Calculated properties

## Ta4Ru (space group I4/m), (110) surface plane, 15.3 Å thin film
r2SCAN results
E_surf: 3.36 J/m^2

## La2Pd3Zn4Al (space group P-4m2), neutral Pd vacancy (5-fold site), 30-atom cell, from the pure elements
r2SCAN results
E_f: 1.62 eV

## Sr3Ti2SnO9 (space group P-3m1), neutral vacancy on the strontium sublattice (site 1 of 2), 30-site supercell, all Δμ = 0 relative to the elemental phases
r2SCAN results
remark: doubtful
E_f: 9.59 eV

## Y3Sc2InN6 (space group P2/m), neutral antisite scandium on the yttrium sublattice (site 2 of 2), 24-site supercell, all Δμ = 0 relative to the elemental phases
BEEF-vdW results
E_f: -0.30 eV

## Ta2NbW9 (space group Immm)
r2SCAN results
compression modulus: 288 GPa

## silver antimony ditelluride (space group C2/m), (010) surface plane, 8.6 Å thin film
PBEsol results
electron work function: 4.40 eV

## Ni3CuAl3 (space group R3m), (11-20) surface plane, 6.7 Å thin film
r2SCAN results
density of states N(E) averaged over approximately EF ± 0.2 eV: 0.987 states/eV per atom

## BaRuZnP, (100) film, about 8 Å thick (on the ordered crystal's own axes), with Fe for the outermost Ru
PBEsol results
mean nearest-neighbour distance: 2.523 Å
out-of-plane distance between the outermost atoms: 6.320 Å
distance from a substituent to the closest unsubstituted atom of the slab: 2.203 Å

## Sc8As3Te3Se (space group R-3m), neutral H interstitial, 30-atom cell, from the pure elements
PBEsol results
E_f: -0.65 eV

## La8Ge5As (space group I-4), neutral carbon at an interstitial site, 28 atoms per supercell
HSE06 results
density of states N(E) averaged over approximately EF ± 0.4 eV: 0.465 states/eV per atom

## Co2Pd6Ni (space group Fmmm), (010) surface, 11.1 Å film
r2SCAN results
density of states N(E) averaged over approximately EF ± 0.2 eV: 0.776 states/eV per atom
DOS spin polarization near EF: -50.81 %
highest spin magnetic moment among all atomic sites: 2.274 μ_B

## 4H-zinc monosulfide, germanium substitutional on sulfur (site 1 of 2), 1 of 16 replaced
PET-OMat-S (machine-learned potential) results
energy of substitution: 3.87 eV